{"formula": "cubic Au3VSe4", "sg": "P-43m", "xc": "LDA", "average electron effective mass [mₑ]": 1.34}
{"formula": "triclinic RbSnTe2S", "sg": "P-1", "xc": "optB88-vdW", "average electron effective mass [mₑ]": 0.47}
{"formula": "monoclinic Li3AsSSe3", "sg": "Cm", "xc": "r2SCAN", "remark": "doubtful: the cell isn't fully relaxed", "average electron effective mass [mₑ]": 0.95}
{"formula": "rhombohedral Ba2SrV2O8", "sg": "R-3m", "xc": "r2SCAN", "average electron effective mass [mₑ]": 2.06}